Q: What does LDA give for SnBi$_{8}$Ge$_{7}$Se$_{20}$ [P3m1, no. 156]?
A: The formation energy is -0.3 eV/atom.

Task: estimate the a search for surface states (r²SCAN+rVV10) result for SnGa$_{4}$Sb$_{2}$Te [I$\bar{4}$2m, no. 121] (remark: may differ on a face or cut of like energy; a narrow gap among heavy atoms, without spin-orbit coupling).
Answer: calculated reach of empty surface states into the gap 0.00 eV, calculated reach of filled surface states into the gap 0.00 eV and calculated part of the gap that surface states fill 0.00 eV

Q: What does r2SCAN give for the (10$\bar{1}$1) face of Be$_{2}$MgN$_{2}$ [P$\bar{3}$m1, no. 164]?
A: The surface energy is 1.2 J/m2.

Q: What does r²SCAN+rVV10, against HSE06's band edges give for a potassium substitutional on zinc in tetragonal MgCd<sub>2</sub>ZnSe<sub>4</sub> [No. 82]?
A: The defect's acceptor level, above the valence-band top is 0.98 eV and the defect's deepest level, from the nearer band edge is 0.98 eV.